Simulation summary

r²SCAN+U gives monoclinic GaMoO₃ (space group C2/c, #15) a modulus of elasticity in shear of 42 GPa and a Young's modulus of 116 GPa.